1. rutile SnO2 [P42/mnm], B on Sn's site, charge -1, B relaxed off the site, like an interstitial beside a vacancy: r2SCAN minimum principal value of the onsite force-constant tensor Φii of the boron atom 13.4 eV/Å², intermediate principal on-site spring constant k_mid of boron 38.6 eV/Å², on-site force constant of B along the stiffest direction 38.8 eV/Å²
2. MgO, B replacing Mg, defect charge +1, B relaxes away from the ideal site: PBEsol minimum principal value of the onsite force-constant tensor Φii of the boron atom 14.5 eV/Å², intermediate principal on-site spring constant k_mid of boron 40.0 eV/Å², on-site force constant of B along the stiffest direction 40.0 eV/Å²
3. InP, B interstitial, in the q = +1 charge state: HSE06 minimum principal value of the onsite force-constant tensor Φii of the boron atom 2.1 eV/Å², intermediate principal on-site spring constant k_mid of boron 2.1 eV/Å², on-site force constant of B along the stiffest direction 40.0 eV/Å²
4. diamond (C), B interstitial, uncharged, spin magnetic moment 1 μB: r2SCAN minimum principal value of the onsite force-constant tensor Φii of the boron atom 29.3 eV/Å², intermediate principal on-site spring constant k_mid of boron 35.9 eV/Å², on-site force constant of B along the stiffest direction 41.8 eV/Å²
5. 4H-SiC, B interstitial, 4H phase, in the +1 charge state: HSE06 (remark: from a small supercell, whose images affect the defect strongly) minimum principal value of the onsite force-constant tensor Φii of the boron atom 10.9 eV/Å², intermediate principal on-site spring constant k_mid of boron 13.7 eV/Å², on-site force constant of B along the stiffest direction 13.7 eV/Å²
6. β-Si3N4, B replacing Si, in the q = -1 charge state: HSE06 minimum principal value of the onsite force-constant tensor Φii of the boron atom 20.0 eV/Å², intermediate principal on-site spring constant k_mid of boron 21.5 eV/Å², on-site force constant of B along the stiffest direction 22.3 eV/Å²
7. zincblende AlP [F-43m], B replacing Al, neutral charge state: PBEsol isotropic on-site force constant of B 11.1 eV/Å²
8. GaN, B replacing Ga, neutral charge state: PBEsol (remark: from a small supercell, whose images affect the defect strongly) minimum principal value of the onsite force-constant tensor Φii of the boron atom 16.3 eV/Å², intermediate principal on-site spring constant k_mid of boron 16.5 eV/Å², on-site force constant of B along the stiffest direction 16.5 eV/Å²
9. AlAs, B interstitial, in the q = +1 charge state: HSE06 (remark: from a small supercell, whose images affect the defect strongly) minimum principal value of the onsite force-constant tensor Φii of the boron atom 2.3 eV/Å², intermediate principal on-site spring constant k_mid of boron 2.3 eV/Å², on-site force constant of B along the stiffest direction 36.3 eV/Å²
10. bromellite (BeO), B replacing Be, in the q = +1 charge state: r2SCAN minimum principal value of the onsite force-constant tensor Φii of the boron atom 27.9 eV/Å², intermediate principal on-site spring constant k_mid of boron 28.8 eV/Å², on-site force constant of B along the stiffest direction 28.8 eV/Å²
11. AlN, B replacing Al, neutral charge state: HSE06 minimum principal value of the onsite force-constant tensor Φii of the boron atom 16.6 eV/Å², intermediate principal on-site spring constant k_mid of boron 16.6 eV/Å², on-site force constant of B along the stiffest direction 18.1 eV/Å²
12. zinc-blende GeSi [F-43m], B on Ge's site, ordered model, charge -1: r2SCAN isotropic on-site force constant of B 12.4 eV/Å²
13. GaAs, B replacing Ga, neutral charge state: PBEsol isotropic on-site force constant of B 9.7 eV/Å²